r2SCAN+rVV10 run on AlMe3 adsorbed on Ge(100)-(2×1), with one OH and one H on each dimer, and every OH on the same side of the row, molecular adsorption, coverage 0.78 nm⁻² (remark: not checked against measurements; at best metastable, as a reacted form is lower in r2SCAN+rVV10) finished: adsorption energy relative to ½ Al2Me6 = -0.97 eV